First-principles data

Ag2TiO3 [C2/m] was studied in DD-r²SCANH with spin-orbit coupling, where its calculated bandgap equals 2.53 eV.

Within PBEsol, Si(001) + 4 O + 1 H (structure 775575) is found to have an E − E_start of -0.09 eV.